First-principles data

r2SCAN meta-GGA predicts that a Ga atom (bonded to 4 O; 3.74 Å from the defect) at an O vacancy holding two H (charge 0; as two H on metals; the missing O was bonded to 3 In and 1 Zn; nearest metals In at 1.8 Å, Zn at 2.0 Å, In at 2.2 Å, In at 2.6 Å and Ga at 3.5 Å) in a-InGaZnO4 (remark: such values missed their lab check; a learned potential made the glass; includes a lasting rearrangement of the glass) has a ⁷¹Ga quadrupole coupling constant (C_Q) of -25.3 MHz and an electric-field-gradient (EFG) asymmetry η of 0.79.
RPBE//rev-vdW-DF2 predicts that the N2H4* → 2 NH2* step on Rh(111) bearing an adlayer of 4.0 NH/nm² (in-plane cell area 1.01 nm²) has an activation energy from the adsorbed reactant of 0.65 eV, an ETS − E(separately adsorbed products) of 1.52 eV and a transition-state destabilisation relative to the clean surface, both energies referenced to the gas (positive = less stable) of 0.50 eV.
r2SCAN+rVV10 predicts that a single Cu adatom on Cu(100) with Zn in a quarter of its top layer (remark: the added element's arrangement is assumed) has a shortest distance to an Cu atom at the transition state of the lowest-barrier hop of 2.28 angstrom, a zTS − z_top(clean) for the lowest-barrier hop of 1.83 angstrom, a QTAIM (Bader) charge at the saddle point of the lowest-barrier hop of -0.04 e and a magnitude of the Hirshfeld atomic spin population N↑ − N↓ of the adatom at the easiest hop's saddle point of 0.00 Bohr magnetons.
RPBE//r2SCAN+rVV10 gives the reaction pyridine → C5H4N* + H* (by C-H scission, with the H going to the surface's N) on clean TiN(100) (A = 1.16 nm² per cell) (remark: r2SCAN+rVV10 missed its lab check on barriers; its electronic state is in doubt) a transition-state energy relative to the adsorbed state of 0.66 eV and an apparent activation energy relative to the separated reactants of 1.15 eV.
ωB97X-D3(BJ) gives the TS of the ligand exchange CrO2Cl2(g) + BH3(g) → CrH(O)2Cl(g) + BH2Cl(g) (singlet pathway, elementary step 1 of 2) an imag. freq. (abs. value) of 85 cm^-1 and a Hirshfeld charge of the first reactant fragment of 0.22 e.
ωB97M-V/SMD//B3LYP-D4 with no outer waters predicts that [ScF5(H2O)]²⁻(aq) + F⁻(aq) ⇌ [ScF6]³⁻(aq) + H2O (remark: this method missed its lab check; the method's mean absolute error on like measurements is 8.1 log units) has a log10 of the stability constant at 25 °C of 7.6 and a standard Gibbs energy of reaction (ΔrG°) at 25 °C of -43.3 kJ/mol.
LAK gives Li2Ga [Cmcm] (crystal structure from r2SCAN, cell edges c, a, b in order of increasing length) an average Fermi velocity of 9.63 ×10⁵ m/s.
transition-state theory on HSE06-D3(BJ)//r2SCAN+rVV10 predicts that the reaction O-H* + HfCp2Cl2 → O-Hf(C5H5)2Cl* + HCl (HfCp2Cl2 = dichlorobis(cyclopentadienyl)hafnium) at a full inhibitor layer of (dimethylamino)trimethylsilane (bound by SiMe3(NMe2) + H* → SiC3H9* + C2H7N; 2.8 per nm²) on amorphous SiO2 surface with an OH density of 4.1 nm⁻² (lateral cell area 1.45 nm², under 10 Pa of gas) (remark: not checked against measurements; a higher saddle may lie on the way; one patch of a glass that a learned potential made; the slab has a lower form; with estimated vibrations) has a log10(k/s⁻¹) from the adsorbed state at 250 °C of -20.2.
r2SCAN meta-GGA gives a P_i center in nickel monosilicide (NiSi) [Pnma] (remark: a host atom left its site as it relaxed) a relaxation volume in a 192-site supercell of 22.7 Å³, a shortest defect–Ni distance of 2.05 angstrom and a Bader charge of the P defect atom of -1.10 e.
HSE06 on r2SCAN geometries gives the embedded four-layer slab with hexagonal stacking on (111) in boron nitride (BN) [F-43m] (both interfaces combined, period 52 Å) (remark: not checked against measurements) a computed energy gap Eg of the pristine crystal (no fault) of 5.789 eV.
HSE06 ΔSCF on r2SCAN geometries predicts that an In atom (with a share of the trapped electrons; neighbours O at 2.20, 2.21, 2.32 and 2.32 Å; nearest metal Zn at 2.87 Å; 1.9 Å from the defect) at an O vacancy (charge 0; the missing O was bonded to 1 In and 3 Zn; nearest metals Zn at 1.7 Å, In at 1.9 Å, Zn at 1.9 Å, Zn at 2.2 Å and Zn at 3.0 Å) in amorphous indium zinc oxide with an atomic In:Zn ratio of 1:3 (remark: not checked against measurements; a learned potential made the glass; it may ionize in a larger cell) has an EB(In 3d) − ⟨EB(In 3d, defect-free film)⟩ of -0.55 eV.
ωB97M-V//ωB97X-D3(BJ) gives gaseous CH3CHCH2CH2CH3 (remark: not checked against measurements) an adiabatic ionization energy of 6.96 eV.
PBE0-D3(BJ)/SMD//B3LYP-D4 with no outer waters predicts that complex formation in water (C3H4O4 + [Hf(OH)6]²⁻ → [Hf(C3H2O4)(OH)4]²⁻ + 2 H2O) (ligand, in any protonation state: malonate) (remark: not checked against measurements, and ωB97M-V/SMD's mean absolute error on binding constants is 8.1 log units) has a log_10 K (25 °C) of 22.3.
RPBE//PBE0-D3(BJ) gives the gas-phase reaction AlHCl2 → AlHCl + Cl (remark: not checked against measurements) a ΔrH(298 K) of 454.0 kJ/mol.
CCSD(T)//ωB97X-D3(BJ) gives the gas-phase ligand exchange VOCl3 + Al(CH3)3 → VO(CH3)Cl2 + Al(CH3)2Cl (remark: not checked against measurements) a ΔrH(298 K) of -56.5 kJ/mol.
DLPNO-CCSD(T)/CBS//B3LYP-D4 plus ωB97M-V/SMD solvation gives the aqueous cleavage of the Si-Br bond of Si(SiH3)3-Br (a cluster model of silicon after a halogen's etch) by HF2⁻ (3 further explicit waters, etchant at 1 mol/L, associative path) (remark: this method missed its lab check; the change with temperature is unreliable; rough, as its top isn't a saddle) a log10 k (Eyring, per bond, k in s⁻¹, 80 °C, 1 M etchant) of 6.4.